Simulation summary

crystal & space group & method & result \\
\hline
CaF2-type PtGa$_2$ & - & r2SCAN meta-GGA & minimum over directions of the r2SCAN phonon-limited resistivity ρ at 300 K 10.87 micro-ohm cm; resistivity ratio of the least conductive to the most conductive direction at the r2SCAN level 1.00; phonon contribution to the electrical resistivity at 77 K (Ziman formula) 2.21 micro-ohm cm; phonon-limited temperature coefficient of resistivity α (r2SCAN, 300 K) 0.347 % per K; Drude relaxation time at 300 K (r2SCAN) 6.3 fs; Drude plasma frequency calculated with r2SCAN 8.47 eV \\
K2Na2Ta3WO12 & R3m & r2SCAN meta-GGA & minimum over directions of the r2SCAN phonon-limited resistivity ρ at 300 K 37.17 micro-ohm cm; resistivity ratio of the least conductive to the most conductive direction at the r2SCAN level 1.16; electrical resistivity due to phonon scattering at 77 K, calculated with Ziman's formula and the r2SCAN functional 3.58 micro-ohm cm; phonon-limited temperature coefficient of resistivity α (r2SCAN, 300 K) 0.446 % per K; Drude relaxation time at 300 K (r2SCAN) 14.4 fs; Drude plasma frequency calculated with r2SCAN 2.96 eV \\
V$_3$NiB$_5$ & #63 & r2SCAN meta-GGA & minimum over directions of the r2SCAN phonon-limited resistivity ρ at 300 K 19.88 micro-ohm cm; resistivity ratio of the least conductive to the most conductive direction at the r2SCAN level 3.11; electrical resistivity due to phonon scattering at 77 K, calculated with Ziman's formula and the r2SCAN functional 1.13 micro-ohm cm; phonon-limited temperature coefficient of resistivity α (300 K) 0.486 % per K; Drude relaxation time at 300 K (r2SCAN) 17.5 fs; Drude plasma frequency calculated with r2SCAN 3.24 eV \\
HfAu$_4$ & #87 & r2SCAN meta-GGA & minimum over directions of the r2SCAN phonon-limited resistivity ρ at 300 K 15.23 micro-ohm cm; resistivity ratio of the least conductive to the most conductive direction at the r2SCAN level 1.18; electrical resistivity due to phonon scattering at 77 K, calculated with Ziman's formula and the r2SCAN functional 3.68 micro-ohm cm; phonon-limited temperature coefficient of resistivity α (r2SCAN, 300 K) 0.342 % per K; Drude relaxation time at 300 K (r2SCAN) 21.0 fs; Drude plasma frequency calculated with r2SCAN 3.70 eV \\
YNi$_2$Cu$_2$Zn & #65 & r2SCAN meta-GGA & minimum over directions of the r2SCAN phonon-limited resistivity ρ at 300 K 8.20 micro-ohm cm; resistivity ratio of the least conductive to the most conductive direction at the r2SCAN level 1.90; electrical resistivity due to phonon scattering at 77 K, calculated with Ziman's formula and the r2SCAN functional 1.82 micro-ohm cm; phonon-limited temperature coefficient of resistivity α (r2SCAN, 300 K) 0.361 % per K; Drude relaxation time at 300 K (r2SCAN) 16.0 fs; Drude plasma frequency calculated with r2SCAN 5.12 eV \\
LiMgPt & #63 & r2SCAN meta-GGA & minimum over directions of the r2SCAN phonon-limited resistivity ρ at 300 K 8.11 micro-ohm cm; resistivity ratio of the least conductive to the most conductive direction at the r2SCAN level 2.39; electrical resistivity due to phonon scattering at 77 K, calculated with Ziman's formula and the r2SCAN functional 2.05 micro-ohm cm; phonon-limited temperature coefficient of resistivity α (r2SCAN, 300 K) 0.370 % per K; Drude relaxation time at 300 K (r2SCAN) 15.5 fs; Drude plasma frequency calculated with r2SCAN 5.12 eV \\
V$_3$Mo$_2$Tc$_3$ & #47 & r2SCAN meta-GGA & minimum over directions of the r2SCAN phonon-limited resistivity ρ at 300 K 7.30 micro-ohm cm; resistivity ratio of the least conductive to the most conductive direction at the r2SCAN level 1.20; electrical resistivity due to phonon scattering at 77 K, calculated with Ziman's formula and the r2SCAN functional 0.76 micro-ohm cm; phonon-limited temperature coefficient of resistivity α (r2SCAN, 300 K) 0.390 % per K; Drude relaxation time at 300 K (r2SCAN) 21.1 fs; Drude plasma frequency calculated with r2SCAN 5.47 eV \\
TaNb5InSb & Pmm2 & r2SCAN meta-GGA & minimum over directions of the r2SCAN phonon-limited resistivity ρ at 300 K 140.45 micro-ohm cm; resistivity ratio of the least conductive to the most conductive direction at the r2SCAN level 1.12; electrical resistivity due to phonon scattering at 77 K, calculated with Ziman's formula and the r2SCAN functional 26.87 micro-ohm cm; phonon-limited temperature coefficient of resistivity α (r2SCAN, 300 K) 0.353 % per K; Drude relaxation time at 300 K (r2SCAN) 2.9 fs; Drude plasma frequency calculated with r2SCAN 3.35 eV \\
Pt$_3$B$_2$ & #167 & r2SCAN meta-GGA & minimum over directions of the r2SCAN phonon-limited resistivity ρ at 300 K 8.23 micro-ohm cm; resistivity ratio of the least conductive to the most conductive direction at the r2SCAN level 1.35; electrical resistivity due to phonon scattering at 77 K, calculated with Ziman's formula and the r2SCAN functional 1.72 micro-ohm cm; phonon-limited temperature coefficient of resistivity α (r2SCAN, 300 K) 0.380 % per K; Drude relaxation time at 300 K (r2SCAN) 19.7 fs; Drude plasma frequency calculated with r2SCAN 5.00 eV \\
Tb$_2$MgGe$_2$ & #127 & r2SCAN meta-GGA & minimum over directions of the r2SCAN phonon-limited resistivity ρ at 300 K 28.10 micro-ohm cm \\
Y2Au2In & P4/mbm & r2SCAN meta-GGA & minimum over directions of the r2SCAN phonon-limited resistivity ρ at 300 K 25.40 micro-ohm cm; resistivity ratio of the least conductive to the most conductive direction at the r2SCAN level 2.66; electrical resistivity due to phonon scattering at 77 K, calculated with Ziman's formula and the r2SCAN functional 9.32 micro-ohm cm; phonon-limited temperature coefficient of resistivity α (r2SCAN, 300 K) 0.343 % per K; Drude relaxation time at 300 K (r2SCAN) 7.0 fs; Drude plasma frequency calculated with r2SCAN 4.01 eV \\
Hf$_4$CN$_3$ & #139 & r2SCAN meta-GGA & minimum over directions of the r2SCAN phonon-limited resistivity ρ at 300 K 11.49 micro-ohm cm; resistivity ratio of the least conductive to the most conductive direction at the r2SCAN level 2.08; electrical resistivity due to phonon scattering at 77 K, calculated with Ziman's formula and the r2SCAN functional 1.61 micro-ohm cm; phonon-limited temperature coefficient of resistivity α (r2SCAN, 300 K) 0.432 % per K; Drude relaxation time at 300 K (r2SCAN) 7.0 fs; Drude plasma frequency calculated with r2SCAN 7.08 eV \\